First-principles data

BaCdOPo (space group No. 186); DFT-PBEsol; reciprocal of the direction-averaged inverse hole effective mass 0.190 m₀; arithmetic mean of the Voigt and Reuss shear moduli 17.22 GPa; E_Hill 45.11 GPa; elastic constant C11 72.45 GPa; elastic constant C12 40.12 GPa
Ti4Hf2Ir4Co2AlGa3 (space group Fmm2); DFT-HSE06 (remark: doubtful: it relaxed to a cell whose proportions differ from the given one's by over 8%); calculated VBM–CBM gap 0.00 eV
Cs2Te3 (space group Immm), (100) surface, 4.4 Å film; DFT-r2SCAN; γ_surf 0.11 J m-2
Ti3Rh2In3 (space group No. 189), Ta substitutional on Ti, site fraction 1/9; DFT-PBEsol; substitution energy E_sub 0.95 eV